indium hafnium zirconium fluoride In₂HfZrF₁₀ (space group Cm)
functional: DFT-PBEsol
calculated energy gap: 3.52 eV

Sn3Se4Te2 (space group P3m1), on the lattice of Mo3Se4Te2
functional: HSE06+D3(BJ)
calculated energy gap: 0.00 eV

Ti₄SnSiC₂ (space group P6̄m2), uniaxial [112̄0] strain of -1%
functional: DFT-r2SCAN
calculated energy gap: 0.00 eV

Rb2ZnSnTe4 (space group I-42m), on the lattice of Rb2CdSnTe4
functional: DFT-HSE06
calculated energy gap: 1.60 eV

In2GaP2As (space group Imm2)
functional: rSCAN
calculated energy gap: 0.76 eV

copper vanadium gallium oxide Cu₂VGaO₄ (space group P6̄m2), using the Cu₂AlGaO₄ cell parameters
functional: DFT-HSE06
remark: doubtful: the run may have ended in a false, metastable or unconverged electronic or spin state
calculated energy gap: 0.00 eV

indium copper bismuth antimonide In₂Cu₂BiSb (space group P4̄m2), at 1 GPa
functional: DFT-PBEsol
calculated energy gap: 0.00 eV

ZrTl₂Ga intermetallic (space group I4/mmm)
functional: DFT-PBEsol
calculated energy gap: 0.00 eV

Ga₄Se₄TeS (space group C2/m), using the Sb₄Se₄TeS cell parameters
functional: DFT-HSE06
calculated energy gap: 0.00 eV

TiSb2O6F2 (space group P-3m1)
functional: evGW0@r2SCAN
calculated energy gap: 3.94 eV

In₇Zn₅ intermetallic (space group Pmm2), using the In₇Sn₅ cell parameters
functional: vdW-DF3-opt1
calculated energy gap: 0.00 eV

AuIn₂ intermetallic (space group Fm3̄m)
functional: DFT-HSE06
calculated energy gap: 0.00 eV
expt.: band gap 0 eV (a metal, no gap)